DFT results

At the r2SCAN level, a (100)-oriented surface of cobalt nickel silicide Co₂NiSi₆ in I4/mmm (film thickness 7.5 Å) shows a surface energy of 1.84 J/m2.

At the r2SCAN level, a (100)-oriented surface of Rh-Co compound RhCo in Pmmn (film thickness 7.8 Å) (remark: doubtful: it includes the strain energy of another functional's geometry) shows a surface energy of 2.35 J/m2.

At the LDA level, a (112̄0)-oriented InAlPAs surface in R3m (film thickness 6.1 Å) shows a surface energy of 0.82 J/m2.

According to r2SCAN, a (100)-oriented surface of sodium vanadium oxide Na₃VO₄ in I4̄2m (film thickness 10.0 Å) has a surface energy of 0.81 J/m2.

At the MACE-MPA-0 (machine-learned potential) level, a (100)-oriented PtPdGeSi surface in Pmn2₁ (film thickness 5.4 Å) shows a surface energy of 1.21 J/m2.

At the PW91 level, a (101̄0)-oriented alpha-NaS surface in P6̄2m (film thickness 17.6 Å) (remark: doubtful: it includes the strain energy of another functional's geometry) shows a surface energy of 0.46 J/m2.

At the revPBE+D3(BJ) level, a (112̄0)-oriented 2H-GaSb surface (film thickness 6.5 Å) (remark: doubtful: it includes the strain energy of another functional's geometry) shows a surface energy of 0.72 J/m2.

According to r2SCAN+D3(BJ), a (110)-oriented β-LiAg surface in Pm3̄m (film thickness 6.7 Å) has a surface energy of 0.99 J/m2.